Simulation summary

perovskite-type SrZrO3 co-doped on the Sr sublattice with 1 Bi and 1 Na per 8 formula units, lowest arrangement found, stress-free, space group Pm, pseudocubic axes a ≤ b ≤ c
functional: DFT (LDA)
remark: the same calculation in r2SCAN+rVV10 missed its lab check; functionals give different space groups; the cell is polar, so this may be a frozen ferroelectric's response
soft-mode frequency ωs in the a direction: 57 cm^-1
frequency of the soft mode polarized along b: 34 cm^-1
soft TO mode frequency for E ∥ c: 50 cm^-1
relative weight of the soft mode in the phonon part of the permittivity (E ∥ a): 0.16
ratio of the soft-mode dielectric strength to the ionic permittivity along b: 0.47
c-axis soft-mode contribution normalized to the c-axis ionic dielectric constant: 0.31